DFT results

r2SCAN meta-GGA run on hafnium titanium nitride Hf3TiN4 [R-3m] finished: reflectivity for light of wavelength 450 nm = 71 %, reflectivity for light of wavelength 550 nm = 87 %, reflectivity for light of wavelength 633 nm = 92 %, reflectivity for light of wavelength 650 nm = 92 %
HSE06 hybrid DFT run on cesium rubidium zinc fluoride Cs3Rb3ZnF8 [R-3m] finished: computed minimum direct energy gap = 5.99 eV, computed E_g^SOC = 5.88 eV
r2SCAN shifted to the HSE06 gap run on indium tin sulfide In6Sn8S19 [P1] finished: RI at 589 nm (vibration direction 17° from b) = 3.44, RI at 589 nm (39° from the c axis) = 3.54, n (λ = 589 nm, E at 20° to a) = 3.69
r2SCAN+rVV10 run on Al1 Li1 P2 Se6 [C2] finished: size of the Al NMR quadrupolar coupling C_Q = 1.42 MHz, highest Al NQR frequency = 0.420 MHz, electric field gradient V_zz at P = -0.149 ×10²¹ V/m², P quadrupolar asymmetry parameter η_Q = 0.62
r2SCAN meta-GGA run on Ca-Y-Zn compound CaYZn [I4mm] finished: wavelength at the reflectance minimum = 410 nm, reflectance at the local minimum of the reflection spectrum = 39 %
r2SCAN meta-GGA run on barium tin fluoride BaSn2F6 [C2/c] finished: average atomic basin volume of barium from Bader analysis = 24.8 Å³, average atomic basin volume of tin from Bader analysis = 22.0 Å³, average atomic basin volume of fluorine from Bader analysis = 14.5 Å³
r2SCAN+rVV10 run on Br2 C2 F4 [P21/c] finished: C 2p orbital occupancy per atom = 1.5, C 2p-band center vs. VBM (occupied states) = -6.93 eV, Br 4p orbital occupancy per atom = 5.0, Br 4p-band center vs. VBM (occupied states) = -1.02 eV, F 2p orbital occupancy per atom = 5.2, F 2p-band center vs. VBM (occupied states) = -5.42 eV
HSE06 hybrid DFT run on calcium platinum iridium oxide Ca2PtIrO6 [C2/m] finished: size of the largest magnetic moment inside any iridium atomic sphere = 0.49 μB